DFT results

## La3FeAl2O9 (P4/mmm)
DFT-PBEsol results
mean atomic volume: 10.8 A^3/atom

## MgP2SnS6, sheet, strained -0.8% along both in-plane axes
DFT-r2SCAN results
EA: 3.67 eV